Simulation summary

chalcopyrite In0.5Ga0.5P (110) surface, 8.0 Å film; vdW-DF2; electron affinity (EA): 4.10 eV
InAl4P3As2 (Imm2); MACE-MPA-0 (machine-learned potential); V/N: 22.7 Å³/atom
orthorhombic WP (100) surface, 8.6 Å film; PET-OMat-S (machine-learned potential); surface energy σ: 2.13 J m⁻²
theta-Al2O3 (110) surface, 11.4 Å film; PBE+D3(BJ); ionization energy: 6.35 eV